{"formula": "ordered Ge0.75Si0.25", "sg": "Pmm2, orthorhombic", "case": "(010)-oriented surface, 19.5 Å layer with hydrogen surface passivation", "xc": "PBEsol", "ionization energy [eV]": 4.13}
{"formula": "CoNi5", "sg": "P4/mmm, tetragonal", "case": "(110)-oriented surface, 6.9 Å thick film", "xc": "r2SCAN", "electron work function [eV]": 4.86}
{"formula": "Cs2NaMnH6", "sg": "P-3m1, trigonal", "case": "neutral Cs self-interstitial, 60-atom supercell, referenced to the pure elements", "xc": "PET-OMat-S (machine-learned potential)", "energy of formation [eV]": 1.30}
{"formula": "LaAuZnAs2", "sg": "P3m1, trigonal", "case": "(11-20)-oriented surface, 4.3 Å thick film", "xc": "PBEsol", "ionization energy [eV]": 4.08}